Computed values

amorphous InGaZnO4 of low density (4.75 g/cm³), In atom (bonded to 4 O; 3.61 Å from the defect) at interstitial H (charge -1; as H on metal; nearest metals Ga at 1.7 Å, Zn at 1.7 Å, Zn at 3.4 Å, In at 3.6 Å and Zn at 3.6 Å); r²SCAN (remark: such values missed their lab check, which had only other elements; a learned potential made the glass; usually not the lowest form at this charge); quadrupole coupling C_Q of ¹¹⁵In: 373 MHz; field-gradient asymmetry η: 0.10